Computed values

monoclinic GaAlInB₂N₅ (#8), -0.8% biaxial strain in the (001) plane | r2SCAN+D3(BJ) | theoretical minimum direct band gap: 2.389 eV
tetragonal Sr₂AlO₃H (#107), +3% biaxial strain in the (110) plane, other dimensions held | PBEsol (remark: without LO-TO splitting) | top zone-centre optical mode: 844 cm^-1